First-principles data

CaHfTa₂O₈ in P2, monoclinic, -1.6% uniaxial strain parallel to [001] by PET-OMAD-S (machine-learned potential) -> E_strain 1.864 meV per atom, uniaxial tensile stress (negative in compression) -3.031 GPa
potassium arsenite in Pbcm, orthorhombic, ε_biax = -2% in the (100) plane by GGA-PBEsol -> E_strain 4.653 meV per atom, average in-plane stress (σxx + σyy)/2 (tensile > 0) -1.945 GPa
Sr₂TiTaO₆ in P4/mmm, tetragonal, +3% shear, axes [110] and [001] by PET-OMat-S (machine-learned potential) -> E_strain 2.808 meV per atom, stress in shear 2.309 GPa
ScNbGa₂Sb₂ in Amm2, orthorhombic, ε_biax = +0.8% in the (001) plane by PET-MAD-S 1.6 (machine-learned potential) -> E_strain 1.412 meV per atom, average in-plane stress (σxx + σyy)/2 (tensile > 0) 1.396 GPa
PbSi7C8 in P3m1, +1.5% uniaxial strain along [0001], other dimensions held by LDA -> E_strain 3.766 meV per atom, uniaxial tensile stress (negative in compression) 7.408 GPa
Li₂PdH₄ in I4/mmm, tetragonal, ε_biax = -3% in the (001) plane by GGA-PBEsol -> E_strain 5.827 meV per atom, average in-plane stress (σxx + σyy)/2 (tensile > 0) -3.222 GPa
Na2ZnBr4 in Pnma, -2.25% biaxial strain in the (001) plane by r²SCAN -> E_strain 2.821 meV per atom, average in-plane stress (σxx + σyy)/2 (tensile > 0) -0.624 GPa
In₃GaAl₂Sb₆ in Cm, monoclinic, +2.4% uniaxial strain parallel to [100] by LDA -> E_strain 4.379 meV per atom, uniaxial tensile stress (negative in compression) 1.817 GPa
GeSi₃C₄ in P3m1, trigonal, ε_biax = -0.5% in the (0001) plane by GFN1-xTB (tight binding) -> E_strain 0.855 meV per atom, average in-plane stress (σxx + σyy)/2 (tensile > 0) -2.385 GPa
ZrSi₄GeN₈ in I4̄, tetragonal, ε_biax = +1.6% in the (001) plane by MACE-MPA-0 (machine-learned potential) -> E_strain 2.463 meV per atom, average in-plane stress (σxx + σyy)/2 (tensile > 0) 2.170 GPa
zinc-blende InAs in F-43m, +2.4% biaxial strain in the (111) plane by PW91 (remark: doubtful: it includes the strain energy of another functional's geometry) -> E_strain -2.334 meV per atom
Sn₃GeSi₈ in Cm, monoclinic, +1% uniaxial strain parallel to [010] by GGA-PBEsol -> E_strain 0.996 meV per atom, uniaxial tensile stress (negative in compression) 1.254 GPa
alpha-pentatantalum trisilicide in I4/mcm, tetragonal, ε_biax = +0.5% in the (110) plane by PET-MAD-S 1.6 (machine-learned potential) -> E_strain 0.894 meV per atom, average in-plane stress (σxx + σyy)/2 (tensile > 0) 1.877 GPa
YInGa₂O₆ in R3, rhombohedral, ε_biax = +3% in the (101̄0) plane by SevenNet-0 (machine-learned potential) -> E_strain 14.24 meV per atom, average in-plane stress (σxx + σyy)/2 (tensile > 0) 6.053 GPa
Th₂Sn₃Bi₃ in R3̄m, rhombohedral, +3% [0001] uniaxial strain, lateral dimensions fixed by GGA-PBEsol -> E_strain 7.912 meV per atom, uniaxial tensile stress (negative in compression) 2.958 GPa
wurtzite ZnS in P63mc, -2.4% uniaxial strain along [11-20] by PET-OMAD-S (machine-learned potential) -> E_strain 3.417 meV per atom, uniaxial tensile stress (negative in compression) -2.356 GPa
In₈SeSTe₆ in Cmm2, orthorhombic, +3% [001] uniaxial strain, lateral dimensions fixed by PET-MAD-S 1.6 (machine-learned potential) -> E_strain 2.681 meV per atom, uniaxial tensile stress (negative in compression) 0.853 GPa
Na4LiF5 in I4/mmm, -1% biaxial strain in the (001) plane by r²SCAN -> E_strain 0.993 meV per atom, average in-plane stress (σxx + σyy)/2 (tensile > 0) -1.428 GPa
InAlN₂ in P3m1, trigonal, +1.5% [0001] uniaxial strain, lateral dimensions fixed by CHGNet 0.3.0+D3(BJ) (machine-learned potential) -> E_strain 2.385 meV per atom, uniaxial tensile stress (negative in compression) 4.228 GPa
TiTa₂Nb₃N₆ in Cm, monoclinic, +2.25% shear, axes [001] and [010] by PET-MAD-S 1.6 (machine-learned potential) -> E_strain 2.599 meV per atom, stress in shear 3.393 GPa
tetragonal lanthanum niobate, ε_biax = -1.5% in the (001) plane by MACE-MPA-0 (machine-learned potential) -> E_strain 4.550 meV per atom, average in-plane stress (σxx + σyy)/2 (tensile > 0) -3.397 GPa
Ge₅Si in P3̄m1, trigonal, -3% (0001) biaxial strain, out-of-plane dimension fixed by PET-OMAD-S (machine-learned potential) -> E_strain 23.10 meV per atom, average in-plane stress (σxx + σyy)/2 (tensile > 0) -5.928 GPa
cubic CuIr₂S₄, ε_biax = -1.5% in the (001) plane by PET-OMAD-S (machine-learned potential) -> E_strain 4.348 meV per atom, average in-plane stress (σxx + σyy)/2 (tensile > 0) -2.993 GPa
LaYLu₂O₆ in Pm, monoclinic, +1% uniaxial strain parallel to [100] by PET-OMAD-S (machine-learned potential) -> E_strain 0.684 meV per atom, uniaxial tensile stress (negative in compression) 1.517 GPa
BO₂N, two-dimensional crystal, +0.5% in-plane uniaxial strain perpendicular to the shortest lattice vector by SevenNet-0 (machine-learned potential) -> E_strain 0.143 meV per atom, uniaxial membrane stress (negative in compression) 0.529 N/m
Ge₂STe in R3m, rhombohedral, ε_biax = +1% in the (101̄0) plane by GGA-PBEsol -> E_strain 0.961 meV per atom, average in-plane stress (σxx + σyy)/2 (tensile > 0) 0.835 GPa
Ga3NO3 in P63/m, -1.2% biaxial strain in the (10-10) plane by GGA-PBEsol -> E_strain 2.608 meV per atom, average in-plane stress (σxx + σyy)/2 (tensile > 0) -2.518 GPa
TiHf₂NbO₈ in Pmmm, orthorhombic, ε_biax = -2.4% in the (100) plane by SevenNet-0 (machine-learned potential) -> E_strain 13.19 meV per atom, average in-plane stress (σxx + σyy)/2 (tensile > 0) -7.446 GPa
In6P5As in C222, -2.4% biaxial strain in the (001) plane, other dimensions held by PET-MAD-S 1.6 (machine-learned potential) -> E_strain 13.57 meV per atom, average in-plane stress (σxx + σyy)/2 (tensile > 0) -3.650 GPa
InCuO in P2/c, monoclinic, +4.5% uniaxial strain parallel to [100] by MACE-MPA-0 (machine-learned potential) (remark: doubtful: it relaxed to a cell whose proportions differ from the given one's by over 8%) -> E_strain 2.306 meV per atom, uniaxial tensile stress (negative in compression) 0.873 GPa
cubic LAO in Pm3̄m, cubic, -3% uniaxial strain parallel to [111] by GGA-PBE -> E_strain 11.94 meV per atom, uniaxial tensile stress (negative in compression) -11.79 GPa
wurtzite AlN in P63mc, -1.5% uniaxial strain along [11-20] by r²SCAN (remark: doubtful: it includes the strain energy of another functional's geometry) -> E_strain 0.118 meV per atom